{"formula": "the aqueous cleavage of the Si-O bond of Si(OH)F2-OSiH3 (a cluster model of SiO2) by HF2⁻", "case": "6 further explicit waters, etchant at 1 mol/L, associative path", "xc": "ωB97M-V/C-PCM//B3LYP-D4", "remark": "this method missed its lab check", "Gibbs energy of the fourth transition state relative to the separated reactants (Si-O breaks, 25 °C) [kJ/mol]": 5.1, "Gibbs energy of the product complex relative to the separated reactants (25 °C) [kJ/mol]": -11.9}
{"formula": "aqueous cleavage of the B-N bond of B(OH)2-NHBH2 (a cluster model of boron nitride) by HF with H3O⁺", "case": "associative mechanism, 3 additional explicit waters, preformed etchant complex at 1 mol/L", "xc": "DLPNO-CCSD(T)/CBS//B3LYP-D4 plus ωB97M-V/SMD solvation", "remark": "this method missed its lab check", "Gibbs energy of the fourth transition state relative to the separated reactants (B-N breaks and H transfer, 25 °C) [kJ/mol]": 34.2, "Gibbs energy of the product complex relative to the separated reactants (25 °C) [kJ/mol]": -9.7}
{"formula": "Si–O bond cleavage in Si(NHSiH3)(OSiH3)(OH)-OSiH3 (silicon oxynitride cluster model) via acid hydrolysis with H3O⁺ in water", "case": "plus 3 explicit H2O, etchant conc. 1 M, proceeding associatively", "xc": "r2SCAN-D4/SMD//B3LYP-D4", "remark": "this method missed its lab check", "Gibbs energy of the fourth transition state relative to the separated reactants (Si-O breaks, 25 °C) [kJ/mol]": 59.8, "Gibbs energy of the product complex relative to the separated reactants (25 °C) [kJ/mol]": 43.1}
{"formula": "wet-etch step in which aqueous HF2⁻ breaks the Si-O bond of the SiO2 cluster model SiF3-OSi(OH)3", "case": "plus 3 explicit H2O, etchant conc. 1 M, proceeding associatively", "xc": "LC-ωPBE-D3(BJ)/SMD//B3LYP-D4", "remark": "this method missed its lab check", "Gibbs energy of the fourth transition state relative to the separated reactants (Si-O breaks, 25 °C) [kJ/mol]": -15.9, "Gibbs energy of the product complex relative to the separated reactants (25 °C) [kJ/mol]": -45.7}
{"formula": "aqueous silicon nitride etch step in which water breaks the Si-N bond of the model cluster SiF3-NHSiH3 with the help of ethylene diamine", "case": "plus 3 explicit H2O, etchant conc. 1 M, proceeding associatively", "xc": "ωB97M-V/C-PCM//B3LYP-D4", "remark": "this method missed its lab check; in ωB97M-V/SMD it lies below a neighboring minimum, so is no barrier from that side", "Gibbs energy of the fourth transition state relative to the separated reactants (H transfer, 25 °C) [kJ/mol]": -15.8, "Gibbs energy of the fifth transition state relative to the separated reactants (Si-N breaks, 25 °C) [kJ/mol]": -12.5}
{"formula": "the aqueous cleavage of the Si-O bond of Si(OSiH3)2Cl-OSiH3 (a cluster model of SiO2) by water", "case": "3 further explicit waters, in pure water, associative path", "xc": "ωB97M-V/C-PCM//B3LYP-D4", "remark": "this method missed its lab check", "Gibbs energy of the fourth transition state relative to the separated reactants (Si-O breaks, 25 °C) [kJ/mol]": 58.9, "Gibbs energy of the product complex relative to the separated reactants (25 °C) [kJ/mol]": 33.1}
{"formula": "aqueous cleavage of the Ge-N bond of Ge(OH)3-NHGeH3 (a cluster model of germanium oxynitride) by F⁻", "case": "plus 3 explicit H2O, etchant conc. 1 M, proceeding associatively", "xc": "PBE0-D3(BJ)/SMD//B3LYP-D4", "remark": "this method missed its lab check", "Gibbs energy of the fourth transition state relative to the separated reactants (Ge-N breaks, 25 °C) [kJ/mol]": 44.2, "Gibbs energy of the product complex relative to the separated reactants (25 °C) [kJ/mol]": 11.5}
{"formula": "the aqueous cleavage of the B-N bond of B(OH)2-NHSiH3 (a cluster model of SiBN) by F⁻", "case": "3 further explicit waters, etchant at 1 mol/L, associative path", "xc": "r2SCAN-D4/SMD//B3LYP-D4", "remark": "this method missed its lab check", "Gibbs energy of the fourth transition state relative to the separated reactants (B-N breaks, 25 °C) [kJ/mol]": 59.7, "Gibbs energy of the product complex relative to the separated reactants (25 °C) [kJ/mol]": 8.2}
{"formula": "the aqueous cleavage of the Si-O bond of SiF-O at a corner of the cage Si4O6, whose other corners bear H (a cluster model of SiO2) by H3PO4", "case": "3 further explicit waters, etchant at 1 mol/L, associative path", "xc": "ωB97M-V/C-PCM//B3LYP-D4", "remark": "this method missed its lab check", "Gibbs energy of the fourth transition state relative to the separated reactants (Si-O breaks, 25 °C) [kJ/mol]": 25.4, "Gibbs energy of the product complex relative to the separated reactants (25 °C) [kJ/mol]": -61.2}
{"formula": "the aqueous cleavage of the Si-O bond of SiF3-OGe(OH)3 (a cluster model of SiGe's oxide) by HF with H3O⁺", "case": "3 further explicit waters, etchant at 1 mol/L, its parts already together, associative path", "xc": "PBE0-D3(BJ)/SMD//B3LYP-D4", "remark": "this method missed its lab check", "Gibbs energy of the fourth transition state relative to the separated reactants (Si-O breaks, 25 °C) [kJ/mol]": 34.0, "Gibbs energy of the product complex relative to the separated reactants (25 °C) [kJ/mol]": 20.9}
{"formula": "aqueous-phase water attack on the H-rich nitride or polysilazane model cluster SiH(NH2)2-NHSiH3 with rupture of the Si–N bond", "case": "associative pathway in pure water, 3 extra explicit H2O", "xc": "DLPNO-CCSD(T)/CBS//B3LYP-D4 plus ωB97M-V/SMD solvation", "remark": "this method missed its lab check", "Gibbs energy of the fourth transition state relative to the separated reactants (Si-N breaks, 25 °C) [kJ/mol]": 16.3, "Gibbs energy of the product complex relative to the separated reactants (25 °C) [kJ/mol]": -42.1}
{"formula": "Si–N bond cleavage by F⁻ in the silicon nitride cluster model SiF3-NHSiH3 in aqueous solution", "case": "plus 3 explicit H2O, etchant conc. 1 M, proceeding associatively", "xc": "DLPNO-CCSD(T)/CBS//B3LYP-D4 plus ωB97M-V/SMD solvation", "remark": "this method missed its lab check", "Gibbs energy of the fourth transition state relative to the separated reactants (Si-N breaks, 25 °C) [kJ/mol]": -29.5, "Gibbs energy of the product complex relative to the separated reactants (25 °C) [kJ/mol]": -47.8}